Computed values

We ran r2SCAN+U on Bi16Ni7O48V (C2/m, No. 12) and found that its formation enthalpy is -1.13 eV/atom.

We ran DFT-r2SCAN on Mg7O2Sn3 (Cmmm, No. 65) and found that its formation enthalpy is -0.91 eV/atom.

When Br2ClCsHg (P4/mmm, No. 123) is calculated with DFT-r2SCAN, the formation enthalpy is -1.25 eV/atom.

We ran HSE06+D3 on AlSe (aluminium monoselenide) (P63/mmc, No. 194) and found that its formation enthalpy is -0.78 eV/atom.

When MnCN2 (manganese(II) carbodiimide) (R-3m, No. 166) is calculated with r2SCAN+rVV10, the formation enthalpy is -0.34 eV/atom.

We ran DFT-r2SCAN on Y11Mg9Co4 (Cmmm) and found that its formation enthalpy is -0.10 eV/atom.

When CuErPt2 (P4/mmm, No. 123) is calculated with DFT-r2SCAN, the formation enthalpy is -0.95 eV/atom.

We ran r2SCAN+rVV10 on Ge4Te3Se (R3m) and found that its formation enthalpy is -0.07 eV/atom.

When Föppl-structure dilithium peroxide is calculated with r2SCAN+rVV10, the formation enthalpy is -1.57 eV/atom. Experimentally, Li2O2 (P63/mmc) has a formation enthalpy of -151.9 kcal/mol (298 K).

We ran DFT-r2SCAN on MnP4 (C2/c) and found that its formation enthalpy is -0.32 eV/atom.

When CaMnO6Zr2 (R3, No. 146) is calculated with r2SCAN+U, the formation enthalpy is -3.36 eV/atom.

We ran r2SCAN+rVV10 on Na2BaSi2O6 (P21) and found that its formation enthalpy is -2.90 eV/atom.

We ran vdW-DF3-opt2 on Pb3Se2Te (P-3m1, No. 164) and found that its formation enthalpy is -0.49 eV/atom.

We ran DFT-r2SCAN on Ca2PtO4 (Pbam) and found that its formation enthalpy is -2.21 eV/atom.

We ran DFT-r2SCAN on Cd5STe4 (R3m, No. 160) and found that its formation enthalpy is -0.59 eV/atom.

When CuIn2LiTe4 (I-4, No. 82) is calculated with DFT-r2SCAN, the formation enthalpy is -0.57 eV/atom.